First-principles data

Within PET-OMat-S+D3(BJ) (machine-learned potential), BaLi$_4$Sb$_2$ (R$\bar{3}$m, rhombohedral) (sheared by +2.25% between the [0001] and [11$\bar{2}$0] axes) is found to have a strain energy per atom of 0.668 meV atom⁻¹ and a shear stress σ$_s$ of 0.394 GPa.

Within DFT (PBEsol), MnBeSe2 (P-4m2) (spins up-up-down) is found to have a maximum local spin moment of 4.136 μB and an energy difference ΔE with respect to the FM-initialised solution of -175.2 meV per Mn atom.

Within PET-OMat-S (machine-learned potential), Co$_2$Er$_3$Zn (P4/mmm, tetragonal) is found to have an elastic stiffness constant C$_{44}$ of 35.49 GPa, a ν (Hill average) of 0.304, a longitudinal sound speed in the polycrystalline material of 3.467 km/s, a shear sound speed (polycrystalline) of 1.839 km/s and an elastic-constant Debye temperature T$_D$ of 227.9 K.

CIn$_2$N$_2$O$_2$ (P6$_3$/mmc, hexagonal) was studied in SCAN (remark: doubtful), where its hole conductivity effective mass (directional harmonic mean) equals 1.399 m₀.

BiCa$_2$CdP (Cmc2$_1$, orthorhombic) was studied in evGW@r2SCAN, where its theoretical E$_g$ (direct) equals 1.275 eV.

Mo2IrAg2Pt3 (Pmm2) was studied in DFT (PBEsol), where its average volume per atom equals 15.2 Å^3/atom.

Within r2SCANh, bromine (Br) (Cmce, orthorhombic) (at a pressure of 2 GPa) is found to have a theoretical energy band gap of 2.50 eV.

Ni$_3$PtS$_6$ (R$\bar{3}$, rhombohedral) (R$\bar{3}$ chemical order, 12% hetero-pairs) was studied in HSE03, where its theoretical energy band gap equals 0.00 eV.

Within GAM, InZr$_7$ (Cmmm, orthorhombic) (at a pressure of 3 GPa) is found to have an average volume per atom of 22.7 Å^3/atom.

Within hybrid DFT (HSE06), NiPd$_2$Sn$_4$ (R$\bar{3}$m, rhombohedral) (+3% [1$\bar{1}$00] uniaxial strain) is found to have a theoretical energy band gap of 0.00 eV.

Within rSCAN, Br$_4$Fr$_3$K (Cmmm, orthorhombic) (+3% [010] uniaxial strain) is found to have a theoretical E$_g$ (direct) of 4.280 eV.

Mg$_2$SrTe$_3$ (P$\bar{3}$m1, trigonal) was studied in DFT (r2SCAN), where its ΔH$_f$ equals -1.30 eV atom⁻¹.

Within DFT (r2SCAN), InLi$_3$ (I4/mmm, tetragonal) is found to have a density of states within about 0.2 eV of the Fermi energy of 0.377 states/eV per atom, a ⟨v$_F$⟩ of 8.993 10⁵ m/s, a polycrystalline shear modulus in the Voigt-Reuss-Hill approximation of 15.40 GPa, a VRH Young's modulus of 38.50 GPa, an elastic stiffness constant C$_{11}$ of 55.66 GPa and an elastic stiffness constant C$_{12}$ of -0.31 GPa.

Within MACE-MPA-0 (machine-learned potential), Al$_2$In$_3$N$_2$P$_3$ (R3m, rhombohedral) is found to have an average volume per atom of 19.8 Å^3/atom.

BrI (P6$_3$/mmc, hexagonal) was studied in rev-vdW-DF2, where its density of states within about 0.2 eV of the Fermi energy equals 0.986 states/eV per atom, its ⟨v$_F$⟩ equals 1.767 10⁵ m/s and its energy difference ΔE with respect to the Cmcm phase equals 379.5 meV atom⁻¹.

VNbO4 (P-421m) was studied in LDA+U, where its maximum local spin moment equals 1.820 μB.